{"compound": "Mg4BaGe2Si", "space_group": "P4/mmm, No. 123", "system": "neutral germanium interstitial, supercell of 32 atoms", "method": "HSE06", "DOS within ~0.4 eV of EF [states/eV per atom]": 0.172}
{"compound": "AlInCo2Ir2Hf2", "space_group": "P-4m2, No. 115", "system": "rhodium on the cobalt site, on 1 of 8 sublattice sites", "method": "BEEF-vdW", "DOS within ~0.4 eV of EF [states/eV per atom]": 0.390, "electron spin polarization in an energy window around EF [%]": 39.60, "total spin moment per cell [Bohr magnetons]": 8.011, "maximum local spin moment [Bohr magnetons]": 1.220}
{"compound": "SrMg5Y4", "space_group": "P4/mmm", "method": "HSE12s", "DOS within ~0.4 eV of EF [states/eV per atom]": 0.835}
{"compound": "Y6AsSe5", "space_group": "C2/m, No. 12", "system": "neutral oxygen interstitial defect, supercell of 36 atoms", "method": "PBEsol", "DOS within ~0.4 eV of EF [states/eV per atom]": 0.397}
{"compound": "GaCoFeSi", "space_group": "F-43m, No. 216", "system": "neutral gallium vacancy, supercell of 32 atoms", "method": "r2SCAN", "DOS within ~0.4 eV of EF [states/eV per atom]": 0.279}
{"compound": "RhSc4Mg3", "space_group": "P4/mmm, No. 123", "system": "neutral scandium vacancy (12-fold site), supercell of 32 atoms", "method": "PBEsol", "DOS within ~0.4 eV of EF [states/eV per atom]": 0.968, "electron spin polarization in an energy window around EF [%]": 1.24, "maximum local spin moment [Bohr magnetons]": 0.114}
{"compound": "IrTa7", "space_group": "Pm-3, No. 200", "system": "neutral tantalum vacancy (12-fold site), supercell of 32 atoms", "method": "r2SCAN+SOC", "DOS within ~0.4 eV of EF [states/eV per atom]": 0.784}
{"compound": "TaCuAl6", "space_group": "P4/mmm", "method": "LDA", "DOS within ~0.4 eV of EF [states/eV per atom]": 0.502}
{"compound": "GaCa4P", "space_group": "P4/mmm, No. 123", "system": "neutral phosphorus interstitial, supercell of 24 atoms", "method": "HSE12s", "DOS within ~0.4 eV of EF [states/eV per atom]": 0.298}
{"compound": "AlGa3Zn4Ca2", "space_group": "C222, No. 21", "system": "germanium on the gallium site (5-fold site), on 1 of 9 sublattice sites", "method": "PBEsol", "DOS within ~0.4 eV of EF [states/eV per atom]": 0.309}
{"compound": "Ti2Co4Al3", "space_group": "P-3m1", "system": "Si substituting for Al (14-fold site), 1 in 12", "method": "r2SCAN", "DOS within ~0.4 eV of EF [states/eV per atom]": 0.415, "electron spin polarization in an energy window around EF [%]": 28.73, "total spin moment per cell [Bohr magnetons]": 16.2, "maximum local spin moment [Bohr magnetons]": 1.299}
{"compound": "SrRuRhP2", "space_group": "I-4m2", "system": "K substituting for Sr, 1 in 5", "method": "r2SCAN+SOC", "DOS within ~0.4 eV of EF [states/eV per atom]": 0.271}
{"compound": "Au6Pd5", "space_group": "C2/m, No. 12", "system": "platinum on the palladium site (next to 6 Au and 6 Pd), on 1 of 15 sublattice sites", "method": "optPBE-vdW", "DOS within ~0.4 eV of EF [states/eV per atom]": 0.782}
{"compound": "SnCu4Au", "space_group": "F-43m, No. 216", "system": "neutral gold-on-tin antisite, supercell of 24 atoms", "method": "HSEsol", "DOS within ~0.4 eV of EF [states/eV per atom]": 0.285}
{"compound": "Al3NiHf2", "space_group": "P63/mmc, No. 194", "system": "neutral aluminum-on-nickel antisite, supercell of 36 atoms", "method": "HSE06", "DOS within ~0.4 eV of EF [states/eV per atom]": 0.564}
{"compound": "AgNi4La2P3", "space_group": "P-4m2, No. 115", "system": "neutral silver-on-nickel antisite (site 3 of 3), supercell of 30 atoms", "method": "HSE06", "DOS within ~0.4 eV of EF [states/eV per atom]": 0.327}
{"compound": "TiRh2Ni", "space_group": "P4/mmm", "method": "HISS", "DOS within ~0.4 eV of EF [states/eV per atom]": 0.559}
{"compound": "InHf2N", "space_group": "P63/mmc, No. 194", "system": "zirconium on the hafnium site, on 1 of 16 sublattice sites", "method": "vdW-DF2", "DOS within ~0.4 eV of EF [states/eV per atom]": 0.362}
{"compound": "AgNiCa2C", "space_group": "P4/mmm, No. 123", "system": "lithium on the nickel site, 12.5% Li doping", "method": "r2SCAN", "DOS within ~0.4 eV of EF [states/eV per atom]": 0.350}
{"compound": "WTiCN", "space_group": "P3, No. 143", "system": "vanadium on the titanium site (site 3 of 3), on 1 of 9 sublattice sites", "method": "PBEsol", "DOS within ~0.4 eV of EF [states/eV per atom]": 0.335}
{"compound": "Zr10Si7", "space_group": "P-31m, No. 162", "system": "tin on the silicon site (6-fold site), on 1 of 21 sublattice sites", "method": "r2SCAN", "DOS within ~0.4 eV of EF [states/eV per atom]": 0.575}
{"compound": "Nb6CP2", "space_group": "C2/m", "system": "Ta substituting for Nb (14-fold site), 1 in 18", "method": "PBEsol", "DOS within ~0.4 eV of EF [states/eV per atom]": 0.455}
{"compound": "MgSc3Ru2", "space_group": "P4/mmm", "method": "WC", "DOS within ~0.4 eV of EF [states/eV per atom]": 0.590}
{"compound": "FeY6Sb2", "space_group": "P-62m, No. 189", "system": "silicon on the antimony site, on 1 of 6 sublattice sites", "method": "LDA", "DOS within ~0.4 eV of EF [states/eV per atom]": 1.097, "total spin moment per cell [Bohr magnetons]": 0.000, "maximum local spin moment [Bohr magnetons]": 0.000}
{"compound": "NbSi4C5", "space_group": "I-4m2, No. 119", "system": "neutral silicon-on-niobium antisite, supercell of 50 atoms", "method": "SCAN+rVV10", "remark": "doubtful: the cells may differ in a second way, such as a distortion that only some of them made, so their differences needn't come from the stated change", "DOS within ~0.4 eV of EF [states/eV per atom]": 0.135}
{"compound": "Sn3Cu2Au", "space_group": "P63/mmc, No. 194", "system": "antimony on the tin site (next to 3 Au and 3 Cu), on 1 of 18 sublattice sites", "method": "LAK", "DOS within ~0.4 eV of EF [states/eV per atom]": 0.331}
{"compound": "L21 AlMn2Ti", "system": "neutral titanium-on-aluminum antisite, supercell of 32 atoms", "method": "N12", "DOS within ~0.4 eV of EF [states/eV per atom]": 0.924, "electron spin polarization in an energy window around EF [%]": -64.53, "maximum local spin moment [Bohr magnetons]": 1.704}
{"compound": "SrCa3Zn2", "space_group": "P4mm", "method": "SG4", "DOS within ~0.4 eV of EF [states/eV per atom]": 0.831}
{"compound": "AlCo7", "space_group": "Fm-3m, No. 225", "method": "HSE06", "remark": "doubtful: the cells may be in different spin or electronic states, so their differences needn't come from the stated change", "DOS within ~0.4 eV of EF [states/eV per atom]": 0.360, "electron spin polarization in an energy window around EF [%]": -33.74, "maximum local spin moment [Bohr magnetons]": 1.718}
{"compound": "Al3NiRh2TiHf2", "space_group": "Amm2, No. 38", "system": "germanium on the aluminum site (10-fold site), on 1 of 9 sublattice sites", "method": "PBEsol", "DOS within ~0.4 eV of EF [states/eV per atom]": 0.492}
{"compound": "Al3Fe2Si", "space_group": "Fd-3m, No. 227", "system": "copper on the aluminum site, on 1 of 12 sublattice sites", "method": "HISS", "DOS within ~0.4 eV of EF [states/eV per atom]": 0.254}
{"compound": "Sc8CS4", "space_group": "R-3m, No. 166", "system": "neutral sulfur vacancy (site 2 of 2), supercell of 26 atoms", "method": "BEEF-vdW", "DOS within ~0.4 eV of EF [states/eV per atom]": 0.722}